clean (100) surface of germanium with p(2×2) ordering of buckled dimers, surface Ge atom (bonded to 3 Ge, and to N of the adsorbate; 0.5 Å below the adsorbate-free surface's top heavy atom) beside intact adsorbed trisilylamine, coverage 0.78 per nm² by r2SCAN on r2SCAN+rVV10 geometries (remark: at best metastable, as a reacted form is lower) → Bader charge of Ge (ground state) 0.22 e, Bader charge of Ge (with the core hole, counting its charge) 0.01 e
MoN (space group Pnma), Ge diffusion via vacancies, on Mo's site, paired with a vacancy of Mo, axes b < c < a by DFT (r2SCAN) (remark: a structure wasn't relaxed in its final electronic state) → Bader charge of Ge (in the lowest state) 1.62 e, magnetic moment of Ge (in the lowest state) 0 μB, relaxation volume (in the lowest state) -2.3 Å³, shortest Ge-N distance (in the lowest state) 1.83 Å